DFT results

tetragonal Ca1 H1 Ra1 Sb1 [P4/nmm] / hybrid DFT (HSE06) / computed minimum direct band gap: 1.25 eV